Compound  Symmetry  Case  Method  Remark  Result
tetragonal Pt3RuSi4Zr2  #115  scandium incorporated on the zirconium sublattice (Sc_Zr), 1 out of 8  DFT (r2SCAN)  -  substitution energy E_sub -0.02 eV
monoclinic Al2CaMg2N4  #8  neutral missing magnesium atom (V_Mg) (3-fold site), 27-atom supercell  TPSS  -  net magnetic moment of the simulation cell (spin only) 2 Bohr magnetons; largest local magnetic moment (spin contribution) 0.378 Bohr magnetons
tetragonal Al2Cu2Hf2NiRh  #115  neutral hafnium-on-nickel antisite defect (Hf_Ni), pure-element reservoirs, 32-atom supercell  r2SCAN-L  doubtful: it includes the strain energy of another functional's geometry  E_form 3.57 eV
TaNbNi2Al4  Cm  (010) surface, 3.8 Å film  hybrid DFT (HSE06)  -  workfunction 4.22 eV
cubic BiPu (110)  #225  thickness t = 8.9 Å  BEEF-vdW  not the ground state  workfunction 4.10 eV
In3GaS4Te2  Cm  As substituting for S (site 4 of 4), 1 in 12  DFT (r2SCAN)  -  a-axis lattice constant 13.84 Å; b lattice parameter 3.981 Å; unit-cell parameter c 11.88 Å; average bond length at the dopant site (2 nearest neighbors) 2.449 Å; per-atom volume change ΔV/V0 -0.266 %
trirutile-type Bi2MgO6  -  nickel incorporated on the bismuth sublattice (Ni_Bi), 1 out of 8  DFT (r2SCAN)  -  computed HOMO-LUMO gap 0.048 eV
cubic C2N4Si  #224  platinum incorporated on the silicon sublattice (Pt_Si), 1 out of 8  DFT-PBEsol  doubtful: the cell isn't fully relaxed  net magnetic moment of the simulation cell (spin only) 2.035 Bohr magnetons; largest local magnetic moment (spin contribution) 0.811 Bohr magnetons